Simulation summary

Cu by WC => DOS near E_F (about ±0.2 eV) 0.295 states/eV per atom, mean magnitude of the group velocity on the Fermi surface 11.02 10⁵ m/s
TaNb2AsP2 (Cm), Si substituting for P (site 3 of 4), 1 in 12 by PBE => ΔE_sub 1.44 eV
rocksalt CsBr by HSE06 => calculated band gap 5.69 eV [expt.: CsBr (Pm-3m): band gap 7.3 eV]
Sb₃N₅(001) surface (Cmcm), 15.6 Å film by PBEsol => mean nearest-neighbor separation 2.042 Å, slab thickness between the outermost nuclei 13.84 Å, shortest interatomic contact 1.933 Å